a-InGaZnO$_4$ (cooling rate 270 K/ps), Zn atom (bonded to 3 O; to 4 O without the defect; 2.63 Å from the defect) at an O vacancy holding one H (charge +1; as H on metal; the missing O was bonded to 1 In, 1 Ga and 2 Zn; nearest metals Zn at 1.6 Å, In at 2.2 Å, Zn at 2.6 Å, Ga at 3.1 Å and In at 3.4 Å); HSE06 on r2SCAN geometries (remark: such values missed their lab check; a learned potential made the glass; includes a lasting rearrangement of the glass); ⁶⁷Zn quadrupolar coupling constant C_Q 49.6 MHz